reaction Ir(EtCp)(cod)* → Ir(cyclo[CCH2CH2CHCHCH2CH2CH])(EtCp)* + H* on Ir(111) precovered with 5.6 CO per nm², 1.61 nm² cell, cod: 1,5-cyclooctadiene; RPBE//rev-vdW-DF2 (remark: the barrier may be too high, as the path starts above the reactants' lowest state); transition-state destabilization relative to the clean surface, both energies referenced to the gas (positive = less stable) 1.56 eV